Simulation summary

[ωB97M-V//ωB97X-D3(BJ)] reactant complex of the gas-phase protolysis Ru(Me-amd)2(CO)2 + H2O2 → Ru(Me-amd)(OOH)(CO)2 + HMe-amd, singlet; HMe-amd: N,N'-dimethylacetamidine, Me-amd: N,N'-dimethylacetamidinate (remark: not checked against measurements): ΔH(298 K) relative to separated reactants = -34.9 kJ/mol
[PBE0-D3(BJ)//ωB97X-D3(BJ)] reactant complex of the gas-phase abstraction Rh(MeCp)(chd) + H → Rh(cyclo[CH2CHCHCHCHCH])(MeCp) + H2, doublet; chd: 1,3-cyclohexadiene (remark: not checked against measurements): ΔH(298 K) relative to separated reactants = -106.6 kJ/mol
[r2SCAN-D4//ωB97X-D3(BJ)] the product complex of the gas-phase abstraction MoI4 + SiCl3 → MoI3 + SiCl3I, quartet (remark: not checked against measurements): ΔH(298 K) relative to separated reactants = -67.3 kJ/mol
[PW6B95-D3(BJ)//ωB97X-D3(BJ)] reactant complex of the gas-phase reaction Al(CH3CH(CH3)O)(CH3)2 + Si(NH2)(OSiH3)3 → Al(CH3CH(CH3)O)(CH3)(NH2) + Si(CH3)(OSiH3)3, singlet; second reactant: a molecular model of an amino group on oxide; surface modeled: silicon oxynitride (remark: not checked against measurements): ΔH(298 K) relative to separated reactants = -118.8 kJ/mol
[r2SCAN-D4//ωB97X-D3(BJ)] reactant complex of the gas-phase abstraction Cu(hfac)(vtms) + OH → Cu(Si(CH2)(CH3)2(CHCH2))(hfac) + H2O, doublet; hfac: hexafluoroacetylacetonate, vtms: vinyltrimethylsilane, SiC5H12 (remark: not checked against measurements): ΔH(298 K) relative to separated reactants = -140.8 kJ/mol
[r2SCAN-D4//ωB97X-D3(BJ)] reactant complex of the gas-phase oxidative addition Ru(dmbd)(CO)2 + HF → RuH(dmbd)F(CO)2, singlet; dmbd: 2,3-dimethylbutadiene (remark: not checked against measurements): ΔH(298 K) relative to separated reactants = -29.7 kJ/mol
[PW6B95-D3(BJ)//ωB97X-D3(BJ)] the reactant complex of the gas-phase abstraction Sc(MeCp)3 + CH3 → Sc(cyclo[C(CH2)CHCHCHCH])(MeCp)2 + CH4, doublet (remark: not checked against measurements): ΔH(298 K) relative to separated reactants = -5.0 kJ/mol
[r2SCAN-D4//ωB97X-D3(BJ) (ωB97X-V for some structures)] reactant complex of the gas-phase ligand exchange MoO2(acac)2 + AlCl3 → MoO2(acac)Cl + Al(acac)Cl2, singlet; acac: acetylacetonate (remark: not checked against measurements): ΔH(298 K) relative to separated reactants = -187.1 kJ/mol
[r2SCAN-D4//ωB97X-D3(BJ)] pre-reaction minimum on the gas-phase Nb(N(CH₃)₂)5 + H → Nb(CH₃NCH₂)(N(CH₃)₂)4 + H₂ abstraction pathway, S = 1/2 (remark: not checked against measurements): ΔH(298 K) relative to separated reactants = -67.9 kJ/mol
[r2SCAN-D4//ωB97X-D3(BJ)] the reactant complex of the gas-phase protolysis SiH(N(CH3)2)3 + HCl → SiCl(N(CH3)2)3 + H2, singlet (remark: not checked against measurements): ΔH(298 K) relative to separated reactants = -45.9 kJ/mol
[PBE0-D3(BJ)//ωB97X-D3(BJ)] WOF₄·CH₃C(O)OH reactant complex preceding gas-phase protolysis to WO(CH₃C(O)O)F₃ + HF, multiplicity = 1 (remark: not checked against measurements): ΔH(298 K) relative to separated reactants = -91.4 kJ/mol
[PBE0-D3(BJ)//ωB97X-D3(BJ)] product complex of the gas-phase ligand exchange MoOF4 + Al(N(CH3)2)3 → MoO(N(CH3)2)F3 + Al(N(CH3)2)2F, multiplicity = 1 (remark: not checked against measurements): ΔH(298 K) relative to separated reactants = -209.7 kJ/mol